Simulation summary

| crystal | symmetry | case | functional | remark | energy of substitution [eV] |
|---|---|---|---|---|---|
| NiBr₂ | - | Te-for-Br substitution (TeBr) in a sheet, on 1 of 24 sublattice sites | r2SCAN+rVV10 | - | 2.31 |
| YPtSb | F4̄3m, cubic | Hf-for-Y substitution (HfY), on 1 of 8 sublattice sites | DFT-PBE | - | 1.39 |
| Hf₂ZrSe₃Te₃ | P3m1, trigonal | Sn-for-Hf substitution (SnHf) (site 2 of 2), on 1 of 8 sublattice sites | PET-OMAD-S (machine-learned potential) | doubtful: it includes the strain energy of another functional's geometry | 2.94 |
| Ge₃Bi₂Te₆ | Cm, monoclinic | In-for-Ge substitution (InGe) (site 2 of 3), on 1 of 9 sublattice sites | PET-MAD-S 1.6 (machine-learned potential) | doubtful: it includes the strain energy of another functional's geometry | -0.77 |
| CdBeSeTe | P3m1 | Br substituting for Te, 1 in 9 | DFT (LDA) | doubtful: it includes the strain energy of another functional's geometry | 0.77 |
| Sn₄As₃P | Pm3̄m, cubic | Sb-for-Sn substitution (SbSn) (next to 6 As), on 1 of 16 sublattice sites | r2SCAN+D3(BJ)-ATM | - | 0.24 |
| CdZnS₂ | P4̄m2, tetragonal | Au-for-Cd substitution (AuCd), on 1 of 8 sublattice sites | revTPSS | doubtful: it includes the strain energy of another functional's geometry | 2.52 |
| Au | - | substitutional Al (AlAu), on 1 of 27 sublattice sites | DFT-PBE | doubtful: it includes the strain energy of another functional's geometry | -1.22 |